RPBE on r2SCAN geometries run on WC (No. 187), Ga impurity, rich limits set by the pure elements or spontaneous vacancies, ignoring other compounds (remark: the same calculation in r2SCAN missed its lab check) finished: activation energy for W-vacancy-mediated diffusion at equilibrium under W-rich conditions, referenced to the most stable site = 8.59 eV, equilibrium activation energy Q for diffusion via C vacancies in the W-rich limit, measured from its lowest-energy site = 5.58 eV, equilibrium activation energy Q for diffusion via W vacancies in the C-rich limit, measured from its lowest-energy site = 8.18 eV, activation energy for C-vacancy-mediated diffusion at equilibrium under C-rich conditions, referenced to the most stable site = 6.80 eV